Calculated properties

Mo0.857W0.143Se2 (space group R3m), random alloy by r2SCAN+rVV10 → E_f -0.73 eV per atom
Pd0.233Zn0.767Cu (space group #221), statistically disordered mixed crystal by r2SCAN (remark: The cell didn't keep the structure that is given, since its atoms lie 0.36 Å (rms) from their sites and it was strained by 11%, so its values are those of a distorted form) → E_f -0.16 eV per atom
Sr2Ru0.467Rh0.533O4 (space group #139), statistically disordered mixed crystal by r2SCAN → E_f -2.30 eV per atom
MgTe0.111Se0.889 (space group F-43m), random alloy by r2SCAN+rVV10 → E_f -1.40 eV per atom